Simulation summary

Calculations on an O atom (neighbours Ga at 1.82 Å (which has 4 O), In at 2.10 Å (5 O), In at 2.13 Å (6 O)) in amorphous InGaZnO4 of low density (4.75 g/cm³) (defect-free, quenched sample 2) with r²SCAN ΔSCF (remark: not checked against measurements; a learned potential made the glass) yield an O 1s core-level binding energy shift relative to the O average in the defect-free film of -0.16 eV.